DFT results

HSE03 run on CdSnBr6 in P-3 (remark: doubtful: it includes the strain energy of another functional's geometry) finished: energy relative to the R-3 ordering = -11.67 meV atom⁻¹
SG4 run on ZnIrBr6 in P3 (remark: doubtful: it includes the strain energy of another functional's geometry) finished: energy relative to the R-3 ordering = -7.906 meV atom⁻¹
MACE-MPA-0 (machine-learned potential) run on CdLa2MnO6 in R3, R3 order with 71% unlike pairs finished: energy relative to the R-3 ordering = 120.4 meV atom⁻¹
mBEEF run on AuCuBr6 in P3 (remark: doubtful: it includes the strain energy of another functional's geometry) finished: energy relative to the R-3 ordering = 18.47 meV atom⁻¹
HSE06 run on NiAgSn6 in P3 (remark: doubtful: it includes the strain energy of another functional's geometry) finished: energy relative to the R-3 ordering = 16.04 meV atom⁻¹
OFR2 run on CoPdO3 in R3c, R3 order with 100% unlike pairs (remark: doubtful: it includes the strain energy of another functional's geometry) finished: energy relative to the R-3 ordering = 30.84 meV atom⁻¹
LDA run on InTlF6 in P-3 (remark: doubtful: it includes the strain energy of another functional's geometry) finished: energy relative to the R-3 ordering = -2.345 meV atom⁻¹
r2SCAN run on AuAgF6 in P3 (remark: doubtful: two programs disagree under PBEsol) finished: energy relative to the R-3 ordering = 53.92 meV atom⁻¹
HSE06 run on cadmium hafnate in R3c, R3 order with 100% unlike pairs finished: energy relative to the R-3 ordering = 0.395 meV atom⁻¹
BEEF-vdW run on CuRhF6 in P-3 (remark: doubtful: it includes the strain energy of another functional's geometry) finished: energy relative to the R-3 ordering = 47.58 meV atom⁻¹
N12 run on CuPbF6 in P3 (remark: doubtful: it includes the strain energy of another functional's geometry) finished: energy relative to the R-3 ordering = 38.09 meV atom⁻¹
vdW-DF2 run on copper(I) hexafluoroantimonate in P-3m1 (remark: doubtful: it includes the strain energy of another functional's geometry) finished: energy relative to the R-3 ordering = 85.86 meV atom⁻¹
OFR2 run on NiRhF6 in P-3 (remark: doubtful: it includes the strain energy of another functional's geometry) finished: energy relative to the R-3 ordering = 22.62 meV atom⁻¹
HSE06 run on Ti3V3MoCo in R3 (remark: doubtful: it includes the strain energy of another functional's geometry) finished: energy relative to the R-3 ordering = 24.94 meV atom⁻¹
PBEsol run on PdRuF6 in P-3 (remark: doubtful) finished: energy relative to the R-3 ordering = 44.26 meV atom⁻¹